PET-OMAD-S (machine-learned potential) predicts that Br substituting for Te in CdPbSeTe in R3m (1/7 substitution) has a substitution energy of -0.96 eV.
LDA gives K substituting for Cs in cesium manganese phosphide CsMn2P2 in I4/mmm (1/5 substitution) (remark: doubtful: it includes the strain energy of another functional's geometry) a substitution energy of 0.26 eV.
PBEsol predicts that Ag substituting for Na in rock-salt sodium fluoride in Fm-3m (1/16 substitution) has a substitution energy of 3.80 eV.
SevenNet-0 (machine-learned potential) gives Hg substituting for Al in aluminum indium gallium oxide AlInGa2O6 in R3 (1/4 substitution) a substitution energy of 8.41 eV.
MACE-MPA-0 (machine-learned potential) gives Zr substituting for In in ordered Sc0.5In0.5N in R-3m (in-plane biaxial strain of +1.6%, (0001) orientation (pseudocubic {111}), 1-in-7 substitution) a substitution energy of -3.87 eV.
WC predicts that Al substituting for Hg (next to 3 S and 1 Se) in Zn3Hg2S2Se3 in Cm (1/6 substitution) (remark: doubtful: it includes the strain energy of another functional's geometry) has a substitution energy of -0.94 eV.
rev-vdW-DF2 predicts that Hg substituting for Al in AlB3N4 in Pm (1/4 substitution) has a substitution energy of 6.49 eV.
LDA gives Se substituting for Sb in Al2AsSb in P-4m2 (1 in 8) (remark: doubtful: it includes the strain energy of another functional's geometry) a substitution energy of -0.24 eV.
PBEsol gives Si substituting for Sb (site 3 of 3) in Al2In4As3Sb3 in P3m1 (1/9 substitution) a substitution energy of 1.00 eV.
PBE gives Ni substituting for Co in TiNbCo4 intermetallic in F-43m (1/16 substitution) (remark: doubtful: it includes the strain energy of another functional's geometry) a substitution energy of -0.07 eV.
PET-OMat-S (machine-learned potential) gives Sb substituting for Sn in ZnSnO3 (zinc tin trioxide) in R32 (1/8 substitution) a substitution energy of 0.95 eV.
PBEsol predicts that Al substituting for Ge in Ni2Sr2SiGe in Pmm2 (1/4 substitution) has a substitution energy of 0.89 eV.
PBE gives B substituting for Ge in Si4GeC3 in P-43m (1/4 substitution) (remark: doubtful: it includes the strain energy of another functional's geometry) a substitution energy of -2.23 eV.
rev-vdW-DF2 predicts that Sn substituting for Pt in hafnium platinum selenide HfPtSe4 in P-3m1 (1/4 substitution) (remark: doubtful: it includes the strain energy of another functional's geometry) has a substitution energy of -0.09 eV.
PBE predicts that S substituting for Br in matlockite-type PbFBr (1/8 substitution) (remark: doubtful: it includes the strain energy of another functional's geometry) has a substitution energy of 2.42 eV.
r2SCAN gives N substituting for O (site 2 of 6) in copper zinc oxide CuZnO2 in P3m1 (1/18 substitution) a substitution energy of 4.14 eV.
r2SCAN predicts that As substituting for Te (next to 3 Au and 1 In) in gold indium telluride AuInTe2 in R3m (1/14 substitution) has a substitution energy of 0.03 eV.
r2SCAN+rVV10+SOC predicts that Sb substituting for Si in fluorite-type cobalt disilicide in Fm-3m (1/16 substitution) (remark: doubtful: it includes the strain energy of another functional's geometry) has a substitution energy of 1.69 eV.
PBEsol gives N substituting for O in RhO2 (rhodium(IV) oxide) in P42/mnm (1/16 substitution) (remark: doubtful: it includes the strain energy of another functional's geometry) a substitution energy of 1.97 eV.
vdW-DF-cx gives In substituting for Ca in lithium calcium cadmium germanide Li4CaCdGe2 in R-3m (1/4 substitution) (remark: doubtful: it includes the strain energy of another functional's geometry) a substitution energy of 0.57 eV.
r2SCAN gives Cu substituting for Ag in silver cadmium vanadium oxide AgCdVO4 in Pnma (1/4 substitution) (remark: doubtful: it includes the strain energy of another functional's geometry) a substitution energy of 0.09 eV.
PET-OMAD-S (machine-learned potential) gives Cu substituting for Si (10-fold site) in cobalt nickel silicide CoNiSi4 in R-3m (1/16 substitution) a substitution energy of 1.09 eV.
PBEsol predicts that As substituting for Se in GeSb2Se2Te2 in R-3m (1/8 substitution) has a substitution energy of 0.67 eV.
PBE predicts that Fe substituting for Pt in PtCuAl3 in P3m1 (under +2% of biaxial strain in the (0001) plane, 1 in 9) (remark: doubtful) has a substitution energy of 1.24 eV.
PBE+D3 predicts that N substituting for O (site 1 of 2) in strontium calcium copper oxide SrCa2Cu3O6 in P2/m (1/12 substitution) (remark: doubtful: it includes the strain energy of another functional's geometry) has a substitution energy of 4.26 eV.
PBEsol predicts that Zn substituting for In in indium gallium nitride InGa2N3 in P63mc (1/6 substitution) has a substitution energy of 0.71 eV.
TPSS gives Zn substituting for Al in NbAl12 intermetallic in Im-3 (1/24 substitution) (remark: doubtful: it includes the strain energy of another functional's geometry) a substitution energy of 0.37 eV.
SevenNet-0 (machine-learned potential) gives Pt substituting for Ru in RuIr in R-3m (1 in 16) a substitution energy of 0.13 eV.
LDA predicts that C substituting for N in CdZrN2 in R-3m (1 in 14) (remark: doubtful: it includes the strain energy of another functional's geometry) has a substitution energy of 3.91 eV.
LDA predicts that In substituting for Sn in ordered Sn0.5Si0.5O2 in Cmmm (1/4 substitution) has a substitution energy of 2.01 eV.
PBE+D3(BJ) predicts that Sn substituting for Sb (next to 1 Al and 3 Ga) in GaAl2Sb3 in P3m1 (1 in 12) has a substitution energy of 0.76 eV.
PBEsol gives Cd substituting for Ga in GaAs in P3m1 (1 in 18) (remark: doubtful: it includes the strain energy of another functional's geometry) a substitution energy of 1.00 eV.